Calculated properties

CCSD(T)//ωB97X-D3(BJ) predicts that gaseous PdF3 (name: palladium trifluoride) (remark: not checked against measurements; spin-contaminated) has a VIE of 12.75 eV.
a collision-limit estimate on PBE0-D3(BJ) gives the gas-phase reaction PMe2(NMe2) → PMe2 + NMe2 (remark: not checked against measurements) a maximum possible log10 k∞ at 200 °C, k∞ in s⁻¹ of -10.9, a maximum possible log10 k∞ at 300 °C, k∞ in s⁻¹ of -5.6 and a maximum possible log10 k∞ at 400 °C, k∞ in s⁻¹ of -1.9.
ωB97M-V/SMD//B3LYP-D4 predicts that the first TS on the Si-N cleavage pathway for HF2⁻ attack on the silicon nitride model cluster Si(OH)3-NHSiF3 (solvent: water) (3 further explicit waters, etchant at 1 mol/L, associative path; at this point: Si-F forms and H transfer) has a Si(central)–N(leaving) Wiberg index of 0.68, an IAO partial charge of the central Si of 1.92 e, a net atomic charge of the leaving N from IAO population analysis of -1.24 e and a Wiberg index of the developing Si···F bond of 0.08.
ωB97M-V//PBE0-D3(BJ) predicts that the gas-phase reaction HCOOH → COOH + H (remark: not checked against measurements) has a Δ_rH(298 K) of 410.9 kJ mol⁻¹.
r2SCAN-D4//ωB97X-D3(BJ) predicts that the reactant complex (RC) for MoOCl4 + HOSiH2OSiH2OH → MoO(OSiH2OSiH2OH)Cl3 + HCl in the gas phase (singlet; path: proton relay through the neighboring OH; second reactant: a molecular model of a pair of neighbouring silanols; surface modeled: silica) (remark: not checked against measurements) has a 298 K enthalpy referenced to the isolated reactants of -62.3 kJ mol⁻¹.
HSE06 hybrid DFT predicts that C on Si's site next to Ge on Si's site in α-quartz SiO2 in P3221 (charge +1, spin 1/2, about C1 symmetry, nucleus: Si with 4 O at 1.60 to 1.66 Å, 1.66 Å from the atom with the most spin) (remark: the isotropic part lacks core polarization) has a ²⁹Si isotropic hyperfine coupling constant of 39.0 MHz and a ²⁹Si anisotropic HFCC A_aniso (A∥ = A_iso + 2A_aniso) of -0.94 MHz.
r2SCAN meta-GGA gives Ir_i in amorphous Cu50Zr50 (relaxed from the largest voids, mean over sites) (remark: this method missed its lab check; a learned potential made the glass; some hops end in hardly any well; other atoms move most in some hops; single hops understate the barrier to diffusion) a smallest single-jump activation barrier of 0.64 eV.
ωB97M-V//r2SCAN+rVV10 gives amorphous Al2O3 bearing 7.2 OH per nm², with adsorbed Br2 (coverage 0.90 per nm², intact) (remark: not checked against measurements; one small patch, and a learned potential made the glass; the surface is metastable, as it has a lower form; a bond of the surface opens) an adsorption energy E_ads (negative = exothermic) of -0.76 eV.
r2SCAN+rVV10 gives one Ne atom in a-Si:H supercell of composition H12Si108 (hydrogen atomic fraction 10%) (at one cell's lowest site, centred 2.24 Å from the nearest atom of the undisturbed glass, closest contact Ne to H 2.36 Å) (remark: not checked against measurements; a learned potential made the glass) a dissolution energy (referenced to the free gas, negative if favorable) of -0.05 eV and a change in zero-point energy on dissolution of 0.02 eV.
HSE06-D3(BJ)//r2SCAN+rVV10 with a ωB97M-V cluster correction predicts that the etch step (*Si)3CH + H2O(g) → (*Si)3C(OH) + H2(g) (H2O replacing H) on hydrogen-terminated 4H-SiC(000-1) with one C-H bond per top-layer C atom (0.98 nm² cell) (remark: not checked against measurements; on the hexagonally stacked one of this polytype's two terraces) has a ΔE_ads prior to reaction (< 0 when bound) of -0.15 eV, a net energy change from isolated reactants to isolated products of 1.51 eV, an energy of reaction from infinitely separated reactants to surface-bound products prior to desorption of 1.45 eV and an energy required to desorb the volatile reaction product of 0.06 eV.
ωB97M-V/SMD//B3LYP-D4 predicts that Si-Si bond cleavage by aqueous HF in the SiH2(OH)-Si(SiH3)(GeH3)2 cluster model of SiGe (3 further explicit waters, etchant at 1 mol/L, associative path) (remark: this method missed its lab check; in ωB97M-V/SMD it lies below a neighboring minimum, so is no barrier from that side) has a Gibbs free energy of TS3 (H transfer) relative to the separated reactants at 25 °C of 44.5 kJ mol⁻¹.
transition-state theory on HSE06-D3(BJ)//r2SCAN+rVV10 predicts that the reaction CH3* + H* → CH4(g) (recombinative desorption) at the two atoms of one dimer (Ge-CH3 and Ge-H) on hydrogen-passivated (2×1) reconstruction of the silicon (001) surface, outside the reaction site (2.36 nm² cell) (remark: r2SCAN+rVV10 missed its lab check on barriers) has a log k (base 10, s⁻¹), 400 °C of -4.8, a log k (base 10, s⁻¹), 600 °C of -0.6, a log k (base 10, s⁻¹), 800 °C of 2.0 and a log k (base 10, s⁻¹), 1000 °C of 3.9.
ωB97M-V//ωB97X-D3(BJ) predicts that the gas-phase ion-pair dissociation e⁻ + AsF2Cl → AsFCl⁺ + F⁻ + e⁻ (remark: not checked against measurements) has a thermochemical threshold at 0 K of 10.17 eV.
r2SCAN + T-matrix and Boltzmann transport gives F on Si's site in diamond cubic Si in Fd-3m (charge +1, F relaxed off the site, no free-carrier scattering, 1e20 defects/cm³) (remark: this method missed its lab check on dopants that give free carriers; rough, as an atom is too loosely held to be harmonic) a mean phonon-defect scattering rate at 1 THz (force-constant perturbation only) of 5.5 ns⁻¹, a mean phonon-defect scattering rate at 1.5 THz (force-constant perturbation only) of 470 ns⁻¹, a mean phonon-defect scattering rate at 2 THz (force-constant perturbation only) of 29 ns⁻¹, a mean phonon-defect scattering rate at 3 THz (force-constant perturbation only) of 220 ns⁻¹, a mean phonon-defect scattering rate at 4 THz (force-constant perturbation only) of 140 ns⁻¹ and a mean phonon-defect scattering rate at 6 THz (force-constant perturbation only) of 170 ns⁻¹.
r2SCAN+rVV10 predicts that Sc-substituted polar orthorhombic HfO2 with Sc on 6.25% of cation sites and 1.56% of the O sites vacant to compensate it ((001) film at +2% biaxial strain, one quasi-random Hf30Sc2O63 cell) has an average Born effective charge of Sc of 3.89 e, an average Born effective charge of Hf of 5.17 e and an average Born effective charge of O of -2.58 e.
r2SCAN meta-GGA predicts that a Zn atom (bonded to 5 O; 3.48 Å from the defect) at interstitial H (charge +1; as a hydroxyl; nearest metals Zn at 2.5 Å, In at 2.8 Å, In at 2.8 Å, Ga at 3.0 Å and In at 3.1 Å) in non-crystalline InGaZnO4 formed by cooling at 270 kelvin per picosecond (remark: such values missed their lab check; a learned potential made the glass) has a QCC C_Q for Zn-67 of 32.4 MHz and a η_Q of 0.34.
r2SCAN with a full core hole predicts that a hydroxyl's O at interstitial H (charge +1) in amorphous In-Ga-Zn oxide (In:Ga:Zn = 4:2:3) (remark: such values missed their lab check; a learned potential made the glass; some sites aren't minima in HSE06; some sites include a lasting rearrangement of the glass) has a shift in the centre of gravity of the O K-edge absorption with respect to the same atom in the absence of the defect, mean across 16 sites of 0.97 eV, a first-moment (centroid) shift ΔE of the O K-edge absorption versus the same atom in the defect-free host, lowest of 16 sites of 0.68 eV, an O K-edge absorption centroid shift relative to the same atom without the defect, maximum over 16 sites of 1.41 eV, a standard deviation (1σ) of the O K-edge absorption centroid shift over 16 sites of 0.20 eV, a shift in the centre of gravity of the O K-edge absorption with respect to the same atom in the absence of the defect, mean across the 3 sites with 2 In and 1 Zn bonded neighbours of 1.11 eV and a shift in the centre of gravity of the O K-edge absorption with respect to the same atom in the absence of the defect, mean across the 6 sites with 1 In and 2 Zn bonded neighbours of 0.88 eV.
GGA-PBEsol gives tetragonal (P42/nmc) HfO2 with Al on 6.25% of the cation sites and compensating vacancies on 1.56% of the O sites (clamped to the polar phase's (001) plane at -2% biaxial strain, in its own lowest orientation, one quasi-random Hf30Al2O63 cell) (remark: not checked against measurements; the tetragonal cell is distorted, and is tetragonal only on average) a computed energy gap (counting any defect levels) of 4.1 eV.
r2SCAN+rVV10 gives the reaction In(CH3)3(g) + H* → In(CH3)2* + CH4(g) (exchange with a surface group; the molecule's C atom bonds to the surface group's H atom, and the rest of the molecule stays on the surface) at a surface N atom on H-precovered AlN(000-1) (H on three top atoms in four, 1.00 nm² cell) (remark: not checked against measurements) an activation barrier from the adsorbed state of 1.33 eV, a ΔE‡ measured from the infinitely separated reactants of -0.43 eV and an E_a,rev (from adsorbed products) of 1.10 eV.
B2GP-PLYP-D3(BJ)//ωB97X-D3(BJ) gives the gas-phase dissociative electron attachment e⁻ + PCl2(NEt2) → PCl(NEt2) + Cl⁻ (remark: not checked against measurements) a thermochemical threshold at 0 K of -0.07 eV.
GGA-PBEsol gives CaTiO3 (perovskite, 8 f.u.) with 1 Al-for-Ti and 1 Ta-for-Ti substitutions (lowest arrangement found, stress-free, space group P-1, pseudocubic axes a ≤ b ≤ c) (remark: not checked against measurements) an a-axis length of 3.799 Å, a unit-cell edge length b of 3.805 Å, a unit cell parameter c of 3.808 Å, a formula-unit volume of 55.04 Å3, a mean bridging-anion bond angle between neighbouring octahedra of 154.4 ° and a largest deviation of α, β or γ from 90° of 0.9 °.
r2SCAN on r2SCAN+rVV10 geometries predicts that substitutional As on the N site at the 180° domain wall lying in the (10-10) plane of wurtzite AlN (the zigzag inversion boundary IDB*, charge 0, one defect per 185 Å² of wall, wall moving held flat) (remark: not checked against measurements) has an energy barrier for the domain wall to step through the defect in the easier direction of 5.898 eV, a barrier to the wall stepping through the defect in the less favourable direction of 5.965 eV, an E_a for domain-wall motion past the defect (overall, easy direction) of 6.066 eV, an overall activation energy for the domain wall to cross the defect, harder direction of 6.105 eV and a DW migration barrier, defect-free, same wall area of 6.017 eV.
GGA-PBEsol gives a supported Co_3 cluster on a single layer of WSe2 (unreacted with the surface) (remark: the same calculation in r2SCAN+rVV10 missed its lab check; rests on an intact structure that is metastable against reacting with the surface) an energy of the heaped or upright form less the flat-lying form of -0.76 eV.
r2SCAN+rVV10 gives tetrakis(dimethylamido)titanium adsorbed on Cu2O(100) with 5.6 bridging OH/nm² (model of native copper oxide) (1.43 nm² cell) (remark: not checked against measurements) a molecular E_ads, negative for exothermic adsorption of -1.15 eV.
rev-vdW-DF2 predicts that CH2CHCH* -> CH2CHC* + H* on PtSi(011) with Si termination, in the b < a < c setting (remark: this method missed its lab check) has an activation energy from the adsorbed reactant of 2.17 eV.
rev-vdW-DF2 gives CH3CH2C adsorbed on Ni/Si-terminated NiSi(111) (remark: this method missed its lab check) a formation energy relative to CH4(g) and H2(g) of 2.07 eV.
RPBE//rev-vdW-DF2 gives *CH3O → *CH3 + *O on the Co/Si-terminated CoSi(100) facet (remark: not checked against measurements) a reaction energy with each species adsorbed separately of -0.24 eV.
r2SCAN+rVV10//rev-vdW-DF2 predicts that the splitting of CH3CH* into CH3* and CH* on the NiSi2(111) surface with silicon as the outermost layer (remark: not checked against measurements) has a reaction energy with each species adsorbed separately of -0.07 eV.
HSE06+rVV10 on r2SCAN+rVV10 geometries predicts that one K atom on free-standing monolayer 1H-WSe2 with one W vacancy (remark: not checked against measurements) has an activation energy for passing through the sheet from above, starting from the landing site of 2.49 eV and an energy barrier for penetration through the sheet from below, measured from the landing site of 2.49 eV.
scalar-relativistic r2SCAN gives a pair of neutral He and Zn atoms in vacuum (lowest electronic state found, spin-unrestricted) a total spin squared ⟨S²⟩ at an interatomic distance of 0.05 Å of 2.01, a total spin squared ⟨S²⟩ at an interatomic distance of 0.07 Å of 2.00, a total spin squared ⟨S²⟩ at an interatomic distance of 0.1 Å of 2.00, a total spin squared ⟨S²⟩ at an interatomic distance of 0.125 Å of 2.00, a total spin squared ⟨S²⟩ at an interatomic distance of 0.15 Å of 2.00 and a total spin squared ⟨S²⟩ at an interatomic distance of 0.2 Å of 2.00.
HISS predicts that a Ga dangling bond (backed by three N) near the interface of SiO2 on the polar faces of Al0.25Ga0.75N (0.6 Å into the Al0.25Ga0.75N from interface 1, the metal face, (0001), of Al0.25Ga0.75N against SiO2, total charge 0, reaction: Ga• + H2 → Ga-H + H) (remark: one path at one site in one model; the H2 is bound to the site; the released atom ends up bonded, not free; not checked against measurements) has a forward energy barrier of 1.11 eV, a reverse energy barrier of 1.05 eV and an E_FS − E_IS of 0.06 eV.
r2SCAN+rVV10 gives monoclinic (P21/c) HfO2 with Zr on 50% of the cation sites, with the dopants filling adjacent cation planes in turn, normal to the polar phase's a axis (stress-free, Hf16Zr16O64 cell) a computed energy gap (counting any defect levels) of 4.2 eV.